First-principles data

MgCdZnSe3 (No. 156) by PET-OMAD-S+D3(BJ) (machine-learned potential) => bulk modulus 56 GPa
MgZnO2 (No. 156) by LDA => bulk modulus 142 GPa
WRu11 (No. 155) by PET-MAD-S 1.6 (machine-learned potential) => bulk modulus 261 GPa
diamond (carbon) by LDA => bulk modulus 472 GPa [experimental value: bulk modulus 443 GPa (diamond, 298 K)]
Sr2Ag2AsPb (No. 187) by PET-MAD-S 1.6 (machine-learned potential) => bulk modulus 44 GPa
platinum digermanide (No. 58) by PBEsol => bulk modulus 133 GPa
MgHg4S5 (No. 119) by MACE-MPA-0 (machine-learned potential) => bulk modulus 49 GPa
Sn2Si3 (No. 44) by PBE => bulk modulus 60 GPa
elemental silver by GFN1-xTB (tight binding) => bulk modulus 112 GPa [experimental value: bulk modulus 103.6 GPa (single crystal, from (C11+2C12)/3, ultrasonic)]
Re3MoO12 (No. 65) by PET-OMat-S (machine-learned potential) => bulk modulus 226 GPa
Ba2SnRuO6 (No. 123) by SevenNet-0 (machine-learned potential) => bulk modulus 138 GPa
B2 TiRu by r2SCAN+SOC => bulk modulus 229 GPa
NbIr3 (No. 221), at 7.5 GPa by PBEsol => bulk modulus 382 GPa
In (I4/mmm) by PBEsol => bulk modulus 45 GPa [experimental value: bulk modulus 41.1 GPa (fct)]
Sr2MnVO6 (No. 123) by PBEsol => bulk modulus 178 GPa
Nb2Zr3N5 (No. 166) by PET-OMAD-S (machine-learned potential) => bulk modulus 259 GPa